According to PBEsol on r2SCAN geometries, the model's 3 W atoms bonded to seven W and three O in the electrode in a stack of W(001)/o-Hf0.5Zr0.5O2/W(001) capacitor with an excess of 6.0 O/nm² (remark: atoms' shifts narrowly missed their lab check; one small model of the interface; the stack has a lower, rebuilt form) has a mean W 4f binding energy minus its electrode-interior mean in the initial-state picture of 0.85 eV, a min. initial-state W 4f BE shift vs. the mean BE inside the electrode of 0.70 eV and a highest W 4f binding energy shift without final-state screening, with zero at the mean line in the electrode interior of 1.04 eV.